{"compound": "Ru(10-15): CH2C(C)C(C)CH2* → 2 CH2CC*", "method": "RPBE//rev-vdW-DF2", "remark": "not checked against measurements", "reaction energy with each species adsorbed separately [eV]": -0.68}
{"compound": "reaction Mo(N(CH3)2)* + O* → Mo(CH3NCH2)* + OH* on Mo(321)", "method": "RPBE//rev-vdW-DF2", "remark": "this method puts whole depositions too far uphill", "reaction energy with each species adsorbed separately [eV]": 0.00}
{"compound": "CH2CHCO* + O* → CHCHCO* + OH* step on the (111) surface of Rh", "method": "r2SCAN+rVV10//rev-vdW-DF2", "remark": "not checked against measurements; the slab's lower magnetic state isn't used", "reaction energy with each species adsorbed separately [eV]": 0.15}
{"compound": "amorphous SiO2", "system": "reaction Si-O + H2O → Si-OH + H-O of one molecule with one Si-O bond, at one 1.65 Å bond picked for a low product, with the attacked Si bonded to 4 O, and the leaving O to 2 Si at an angle of 157° to the bond", "method": "r2SCAN+rVV10", "remark": "this method missed its lab check on reaction energies; a learned potential made the glass", "energy of the product minus that of the free molecule plus the empty glass [eV]": -0.89}
{"compound": "pristine (100) surface of TiN", "system": "reaction Ru(EtCp)2 → C14H17Ru* + H* (by C-H scission, on the surface's metal atoms; Ru(EtCp)2 = bis(ethylcyclopentadienyl)ruthenium) at a full inhibitor layer of butanal (bound by butanal → C4H7O* + ½ H2; 5.6 per nm²), simulation cell cross-section 1.78 nm²", "method": "rev-vdW-DF2//r2SCAN+rVV10", "remark": "not checked against measurements", "energy of the adsorbed products relative to the separated reactants [eV]": 2.50}